Simulation summary

| formula | space group | system | functional | remark | result |
|---|---|---|---|---|---|
| MnP-type NiGe (001) surface | - | 11.5-Å-thick slab | PBEsol | - | surface energy 1.69 J/m² |
| In4Al2N5P | Cm | Zn substituting for Al (site 2 of 2), 1 in 4 | PBEsol | - | substitution energy 2.10 eV |
| orthorhombic Ca2 O4 Pb1 (010) surface | Pbam | 4.9-Å-thick slab | HSE06@PBE | - | electron affinity 2.94 eV |
| orthorhombic H6 Si1 Zn1 | Imma | O on the H site (next to 1 Si), 1 out of 24 | PBE | - | lattice constant a 6.338 Å; lattice constant b 6.403 Å; lattice constant c 9.402 Å; mean distance from the doped site to its nearest neighbour 1.631 Å; change in volume per atom -0.115 % |
| orthorhombic Cl3 Cs1 Sr1 (110) surface | Cmcm | 12.4-Å-thick slab | PBEsol | - | calculated smallest direct gap 4.724 eV |
| orthorhombic Br6 Cs1 K1 Pb2 | Amm2 | - | PBE+D3(BJ) | doubtful: it includes the strain energy of another functional's geometry | energy of mixing from CsPbBr3 and KPbBr3 in the Amm2 structure 3.965 meV/atom |
| Ag1 O1 P1 Th1 | - | (100) slab, slab thickness of about 8 Å, indexed in the ordered cell, Th atoms nearest the surface replaced with Zr | HSE06 | - | calculated smallest direct gap 0.777 eV |
| tetragonal ordered ZnS<sub>0.5</sub>Se<sub>0.5</sub> | P-4m2 | neutral S antisite on the Se site, cell size N<sub>atoms</sub> = 32 | HSE06@PBE | - | calculated widest gap near the Fermi level 2.757 eV; calculated gap between filled and empty levels 2.757 eV |